Fe8Co7Ni intermetallic (space group R3m), (10-11) surface plane | DFT-r2SCAN | surface formation energy 2.81 J/m2